Calculated properties

Crystal, Space group, Functional, Bulk modulus [GPa]
Hf3ZrC3O, Pmmm, MACE-MPA-0 (machine-learned potential), 261
half-Heusler ScPdSb, F-43m, DFT (PBEsol), 111